Simulation summary

Q: What does r2SCAN shifted to the HSE06 gap give for TmAlCO (space group P63mc) (remark: 4f levels left out)?
A: The theoretical absorption onset relative to the band gap is 1.03 eV, the direct absorption onset at α = 10 μm⁻¹ is 3.67 eV, the α_direct at λ = 589 nm is 0.00 per μm and the maximum theoretical PV efficiency for a 0.5-micrometer-thick absorber (direct absorption only) is 1.3 %.